r2SCAN+U gives rhombohedral Sc6NpO12 (R-3) an electrons per atom (filled shells, O 2p) of 4.8 and a band centre from the valence band top (filled shells, O 2p) of -2.01 eV. r2SCAN+rVV10 predicts that monoclinic Sr2Pd2As (C2/m) has an electrons per atom (filled shells, Pd 4d) of 9.6, a band centre from the Fermi level (filled shells, Pd 4d) of -2.78 eV, an electrons per atom (filled shells, As 4s) of 1.7, a band centre from the Fermi level (filled shells, As 4s) of -11.10 eV, an electrons per atom (filled shells, As 4p) of 4.2 and a band centre from the Fermi level (filled shells, As 4p) of -2.96 eV. r2SCAN+rVV10 predicts that monoclinic HI3O8 (P2_1/c) has an electrons per atom (filled shells, H 1s) of 0.3, a band centre from the valence band top (filled shells, H 1s) of -6.63 eV, an electrons per atom (filled shells, I 5p) of 2.2, a band centre from the valence band top (filled shells, I 5p) of -5.27 eV, an electrons per atom (filled shells, O 2p) of 4.9 and a band centre from the valence band top (filled shells, O 2p) of -2.47 eV. r2SCAN+U gives monoclinic Y3Ti3O8Se2 (P2_1/m) an electrons per atom (filled shells, Se 4p) of 4.8 and a band centre from the valence band top (filled shells, Se 4p) of -2.08 eV. r2SCAN gives cubic BaPtGe (P2_13) an electrons per atom (filled shells, Ge 4p) of 3.3 and a band centre from the Fermi level (filled shells, Ge 4p) of -2.76 eV. r2SCAN predicts that cubic YAg4In (F-43m) has an electrons per atom (filled shells, Y 4d) of 2.1, a band centre from the Fermi level (filled shells, Y 4d) of -2.54 eV, an electrons per atom (filled shells, Ag 4d) of 9.8, a band centre from the Fermi level (filled shells, Ag 4d) of -5.02 eV, an electrons per atom (filled shells, In 5s) of 1.3 and a band centre from the Fermi level (filled shells, In 5s) of -5.63 eV. r2SCAN+rVV10 predicts that monoclinic RbAmGeS4 (P2_1) has an electrons per atom (filled shells, Rb 4p) of 6.0, a band centre from the valence band top (filled shells, Rb 4p) of -10.48 eV, an electrons per atom (filled shells, Am 6d) of 1.9, an electrons per atom (filled shells, Am 5f) of 6.3, a band centre from the valence band top (filled shells, Am 5f) of -0.80 eV and an electrons per atom (filled shells, Ge 4s) of 1.1. r2SCAN predicts that cubic ScZrRuZn (F-43m) has an electrons per atom (filled shells, Sc 3d) of 1.9, a band centre from the Fermi level (filled shells, Sc 3d) of -2.06 eV, an electrons per atom (filled shells, Zr 4d) of 3.2, a band centre from the Fermi level (filled shells, Zr 4d) of -2.18 eV, an electrons per atom (filled shells, Ru 4d) of 7.5 and a band centre from the Fermi level (filled shells, Ru 4d) of -2.35 eV. r2SCAN predicts that ZrTi2NiPd3As4 (Pm) has an electrons per atom (filled shells, Pd 4d) of 9.2, a band centre from the Fermi level (filled shells, Pd 4d) of -3.95 eV, an electrons per atom (filled shells, As 4s) of 1.6, a band centre from the Fermi level (filled shells, As 4s) of -12.09 eV, an electrons per atom (filled shells, As 4p) of 3.8 and a band centre from the Fermi level (filled shells, As 4p) of -4.19 eV. r2SCAN predicts that monoclinic Ti6CN3 (P2_1/m) has an electrons per atom (filled shells, Ti 3d) of 2.7, a band centre from the Fermi level (filled shells, Ti 3d) of -2.45 eV, an electrons per atom (filled shells, C 2p) of 3.4, a band centre from the Fermi level (filled shells, C 2p) of -3.47 eV, an electrons per atom (filled shells, N 2p) of 4.1 and a band centre from the Fermi level (filled shells, N 2p) of -5.23 eV. r2SCAN predicts that orthorhombic Sc6Pt2Ga (Immm) has an electrons per atom (filled shells, Ga 4p) of 2.9 and a band centre from the Fermi level (filled shells, Ga 4p) of -2.02 eV. r2SCAN predicts that FeRuPt14 (Amm2) has an electrons per atom (filled shells, Fe 3d) of 6.4, a band centre from the Fermi level (filled shells, Fe 3d) of -3.97 eV, an electrons per atom (filled shells, Ru 4d) of 7.2, a band centre from the Fermi level (filled shells, Ru 4d) of -2.90 eV, an electrons per atom (filled shells, Pt 5d) of 8.9 and a band centre from the Fermi level (filled shells, Pt 5d) of -3.49 eV. r2SCAN predicts that monoclinic CsBaCuF6 (C2/m) has an electrons per atom (filled shells, Cs 5p) of 6.0, a band centre from the valence band top (filled shells, Cs 5p) of -4.79 eV, an electrons per atom (filled shells, Ba 5p) of 5.9, a band centre from the valence band top (filled shells, Ba 5p) of -8.96 eV, an electrons per atom (filled shells, Cu 3d) of 8.8 and a band centre from the valence band top (filled shells, Cu 3d) of -2.86 eV. r2SCAN predicts that orthorhombic MoNi (Cmcm) has an electrons per atom (filled shells, Mo 4d) of 5.3, a band centre from the Fermi level (filled shells, Mo 4d) of -2.70 eV, an electrons per atom (filled shells, Ni 3d) of 8.8 and a band centre from the Fermi level (filled shells, Ni 3d) of -2.21 eV. r2SCAN gives tetragonal CrPt5Sb (P4/mmm) an electrons per atom (filled shells, Cr 3d) of 4.8, a band centre from the Fermi level (filled shells, Cr 3d) of -1.94 eV, an electrons per atom (filled shells, Pt 5d) of 9.0, a band centre from the Fermi level (filled shells, Pt 5d) of -3.48 eV, an electrons per atom (filled shells, Sb 5s) of 1.6 and a band centre from the Fermi level (filled shells, Sb 5s) of -10.61 eV. r2SCAN+rVV10 gives monoclinic RbBeCl3 (C2/m) an electrons per atom (filled shells, Rb 4p) of 6.0, a band centre from the valence band top (filled shells, Rb 4p) of -8.31 eV, an electrons per atom (filled shells, Cl 3p) of 5.5 and a band centre from the valence band top (filled shells, Cl 3p) of -1.29 eV. r2SCAN+U predicts that RbBa2V2F11 (I4/mmm) has an electrons per atom (filled shells, Rb 4p) of 6.0, a band centre from the valence band top (filled shells, Rb 4p) of -9.88 eV, an electrons per atom (filled shells, Ba 5p) of 6.0, a band centre from the valence band top (filled shells, Ba 5p) of -11.89 eV, an electrons per atom (filled shells, V 3d) of 2.9 and a band centre from the valence band top (filled shells, V 3d) of -2.38 eV. r2SCAN gives orthorhombic Ni2Cu2Zn7 (Imm2) an electrons per atom (filled shells, Ni 3d) of 9.1, a band centre from the Fermi level (filled shells, Ni 3d) of -1.69 eV, an electrons per atom (filled shells, Cu 3d) of 9.8, a band centre from the Fermi level (filled shells, Cu 3d) of -3.39 eV, an electrons per atom (filled shells, Zn 3d) of 10 and a band centre from the Fermi level (filled shells, Zn 3d) of -7.61 eV. r2SCAN predicts that Y3Pd2Al7 (R-3m) has an electrons per atom (filled shells, Y 4d) of 2.1, a band centre from the Fermi level (filled shells, Y 4d) of -1.90 eV, an electrons per atom (filled shells, Pd 4d) of 9.3, a band centre from the Fermi level (filled shells, Pd 4d) of -3.73 eV, an electrons per atom (filled shells, Al 3p) of 2.3 and a band centre from the Fermi level (filled shells, Al 3p) of -3.13 eV. r2SCAN+rVV10 gives triclinic C14H18N4O12Zn (P-1) an electrons per atom (filled shells, N 2p) of 3.1, a band centre from the valence band top (filled shells, N 2p) of -4.15 eV, an electrons per atom (filled shells, H 1s) of 0.5, a band centre from the valence band top (filled shells, H 1s) of -5.85 eV, an electrons per atom (filled shells, Zn 3d) of 10 and a band centre from the valence band top (filled shells, Zn 3d) of -3.94 eV. r2SCAN gives rhombohedral Hf8C5 (R-3m) an electrons per atom (filled shells, Hf 5d) of 2.9, an electrons per atom (filled shells, C 2p) of 3.3 and a band centre from the Fermi level (filled shells, C 2p) of -3.34 eV. r2SCAN gives La4Ir2F (Fd-3m) an electrons per atom (filled shells, La 5d) of 2.0, a band centre from the Fermi level (filled shells, La 5d) of -2.26 eV, an electrons per atom (filled shells, La 4f) of 0.2, a band centre from the Fermi level (filled shells, La 4f) of -2.34 eV, an electrons per atom (filled shells, Ir 5d) of 8.0 and a band centre from the Fermi level (filled shells, Ir 5d) of -2.72 eV. r2SCAN+rVV10 gives Ca2Ge2Sb (P4/mbm) an electrons per atom (filled shells, Sb 5p) of 3.6 and a band centre from the Fermi level (filled shells, Sb 5p) of -3.06 eV. r2SCAN predicts that monoclinic Pt3CuZn (C2/c) has an electrons per atom (filled shells, Pt 5d) of 9.2, a band centre from the Fermi level (filled shells, Pt 5d) of -3.17 eV, an electrons per atom (filled shells, Cu 3d) of 9.7, a band centre from the Fermi level (filled shells, Cu 3d) of -2.51 eV, an electrons per atom (filled shells, Zn 3d) of 10 and a band centre from the Fermi level (filled shells, Zn 3d) of -7.22 eV. r2SCAN gives monoclinic Cu5Au4Zn (C2/m) an electrons per atom (filled shells, Cu 3d) of 9.8, a band centre from the Fermi level (filled shells, Cu 3d) of -2.69 eV, an electrons per atom (filled shells, Au 5d) of 9.7, a band centre from the Fermi level (filled shells, Au 5d) of -5.09 eV, an electrons per atom (filled shells, Zn 3d) of 10 and a band centre from the Fermi level (filled shells, Zn 3d) of -7.82 eV. r2SCAN+rVV10 gives monoclinic Cs2TcCl2F4 (C2/m) an electrons per atom (filled shells, F 2p) of 5.6 and a band centre from the valence band top (filled shells, F 2p) of -3.87 eV. r2SCAN+rVV10 predicts that monoclinic C19H14Cl2O3 (P2_1) has an electrons per atom (filled shells, C 2p) of 2.7, a band centre from the valence band top (filled shells, C 2p) of -4.50 eV, an electrons per atom (filled shells, H 1s) of 0.7, a band centre from the valence band top (filled shells, H 1s) of -5.27 eV, an electrons per atom (filled shells, O 2p) of 4.5 and a band centre from the valence band top (filled shells, O 2p) of -3.37 eV. r2SCAN gives cubic Pt6Ga2B (Fm-3m) an electrons per atom (filled shells, B 2p) of 2.5 and a band centre from the Fermi level (filled shells, B 2p) of -6.98 eV. r2SCAN+rVV10 predicts that rhombohedral Te (R-3m) has an electrons per atom (filled shells, Te 5s) of 1.9, a band centre from the valence band top (filled shells, Te 5s) of -11.26 eV, an electrons per atom (filled shells, Te 5p) of 4.0 and a band centre from the valence band top (filled shells, Te 5p) of -3.01 eV. r2SCAN gives Ti6SiAs2 (P-62m) an electrons per atom (filled shells, Ti 3d) of 3.0, a band centre from the Fermi level (filled shells, Ti 3d) of -1.84 eV, an electrons per atom (filled shells, Si 3p) of 3.2, a band centre from the Fermi level (filled shells, Si 3p) of -3.36 eV, an electrons per atom (filled shells, As 4s) of 1.5 and a band centre from the Fermi level (filled shells, As 4s) of -12.22 eV. r2SCAN+rVV10 gives K3Tl3MgBr8 (R-3m) an electrons per atom (filled shells, K 3p) of 6.0, a band centre from the valence band top (filled shells, K 3p) of -12.37 eV, an electrons per atom (filled shells, Tl 6s) of 2.0, a band centre from the valence band top (filled shells, Tl 6s) of -3.45 eV, an electrons per atom (filled shells, Tl 6p) of 0.8 and an electrons per atom (filled shells, Br 4p) of 5.6. r2SCAN gives Ti2Ni9Ga (P4/mmm) an electrons per atom (filled shells, Ti 3d) of 3.0, a band centre from the Fermi level (filled shells, Ti 3d) of -2.76 eV, an electrons per atom (filled shells, Ni 3d) of 8.8, a band centre from the Fermi level (filled shells, Ni 3d) of -2.04 eV, an electrons per atom (filled shells, Ga 4s) of 1.3 and a band centre from the Fermi level (filled shells, Ga 4s) of -7.44 eV.